Simulation summary

Calculations on Zn5Pb (R32) (on the lattice of Ni5Pb) with SevenNet-0 (machine-learned potential) (remark: without LO-TO splitting) yield a maximum zone-center phonon frequency (no LO-TO splitting) of 307 1/cm.